{"formula": "Mg2Au6Zn", "sg": "P42/mnm", "xc": "r2SCAN meta-GGA", "plasma frequency [eV]": 6.03, "rms Fermi velocity [×10⁵ m/s]": 9.87, "resistivity times mean free path [×10⁻¹⁶ Ω m²]": 14.1, "lowest plasma frequency [eV]": 5.52, "highest plasma frequency [eV]": 6.94, "resistivity times mean free path along best axis [×10⁻¹⁶ Ω m²]": 11.0}
{"formula": "TiRh4Al3", "sg": "P4/mmm", "xc": "r2SCAN meta-GGA", "plasma frequency [eV]": 4.01, "rms Fermi velocity [×10⁵ m/s]": 4.02, "resistivity times mean free path [×10⁻¹⁶ Ω m²]": 14.0}